Simulation summary

Formula	Symmetry	System	Theory	Remark	Result
skippenite (Bi$_2$Se$_2$Te)	R$\bar{3}$m	under biaxial strain of -1.5% in the (0001) plane	r²SCAN+D3(BJ)	-	min. optical phonon freq. at Γ (imag. as negative) 42.46 1/cm
tetragonal Pb$_4$CdS$_3$Se$_2$	I4mm	+2.25% (110) biaxial strain, out-of-plane dimension fixed	DFT-HSE06	-	min. optical phonon freq. at Γ (imag. as negative) -73.21 1/cm
cubic BaCaAgBi	F$\bar{4}$3m	-	LC-ωPBE	-	computed VBM–CBM gap 2.8 eV
tetragonal Rb$_2$ZrClI$_5$	I4mm	-	DFT-r2SCAN	-	computed VBM–CBM gap 2.0 eV
tetragonal manganese aluminum	P4/mmm	P = 5 GPa	HISS	-	computed VBM–CBM gap 0.0 eV
rhombohedral Mg$_2$Zn$_3$S$_4$Te	R3m	-	DFT-r2SCAN	without LO-TO splitting	maximum zone-center phonon frequency (no LO-TO splitting) 402 1/cm
hcp titanium	-	-1% uniaxial strain parallel to [0001]	PET-MAD-S 1.6 (machine-learned potential)	-	strain-induced change in total energy 0.835 meV atom⁻¹; uniaxial stress (+ tensile, − compressive) -1.568 GPa
Ba2SrCaS4	P2/m	-	DFT-PBEsol	without LO-TO splitting	maximum zone-center phonon frequency (no LO-TO splitting) 247 1/cm
hexagonal RbSrCO$_3$F	P$\bar{6}$m2	-	HISS+SOC	-	computed minimum direct energy gap 6.884 eV
monoclinic Ta$_2$Nb$_2$Au	C2/m	-	DFT-HSE06	-	enthalpy of formation 0.0 eV per atom
orthorhombic Hg$_5$S$_3$Te$_2$	Imm2	-	Stillinger-Weber (force field)	-	mean atomic volume 28 Å3/atom
Sn7S5SeTe	R3m	-	DFT-PBEsol	-	enthalpy of formation -0.4 eV per atom
RuRhZnSn	F-43m	-	DFT-r2SCAN	-	mean atomic volume 15 Å3/atom
BaPdGe3	I4mm	-1% uniaxial strain along [110]	DFT-r2SCAN	-	min. optical phonon freq. at Γ (imag. as negative) 98.67 1/cm
Ti6RhNi	Pm-3	-	MACE-MPA-0 (machine-learned potential)	-	polycrystalline longitudinal sound velocity 5.314 km/s; transverse sound velocity v$_t$ of the polycrystalline aggregate 2.207 km/s; Debye temperature from elastic constants 299.8 K
MgGa4O7	C2/c	-	MACE-MPA-0+D3(BJ) (machine-learned potential)	-	G$_H$ 44.11 GPa; E$_{VRH}$ 116.8 GPa; isotropic Poisson ratio (VRH) 0.324; polycrystalline longitudinal sound velocity 6.063 km/s; transverse sound velocity v$_t$ of the polycrystalline aggregate 3.094 km/s; Debye temperature from elastic constants 445.1 K
tetragonal BaCaZn	I4mm	-	DFT-HSE06	doubtful: it includes the strain energy of another functional's geometry	enthalpy of formation -0.1 eV per atom
rhombohedral Ga$_7$NSb$_6$	R3m	-	DFT-r2SCAN	-	enthalpy of formation 0.0 eV per atom
monoclinic Ba$_2$CaB$_2$S$_6$	C2/m	-	DFT-r2SCAN	-	conduction-band effective mass 0.84 mₑ
tetragonal CoRh$_2$Ir	I$\bar{4}$m2	-	DFT-PBEsol	-	polycrystalline longitudinal sound velocity 5.870 km/s; transverse sound velocity v$_t$ of the polycrystalline aggregate 3.359 km/s; Debye temperature from elastic constants 473.2 K
tetragonal CuTiGe	I4/mmm	-	TM	-	computed VBM–CBM gap 0.0 eV
orthorhombic MgAl	Cmcm	-	DFT-r2SCAN	-	mean atomic volume 19 Å3/atom
tetragonal tungsten(VI) oxytetrachloride	I4	under biaxial strain of -1% in the (001) plane	DFT (LDA)	-	strain-induced change in total energy 0.587 meV atom⁻¹; average in-plane stress (σ$_{xx}$ + σ$_{yy}$)/2 (tensile > 0) -0.484 GPa
trigonal Ti$_3$SSe$_5$	P3m1	-	r²SCAN+rVV10	-	min. optical phonon freq. at Γ (imag. as negative) 24.60 1/cm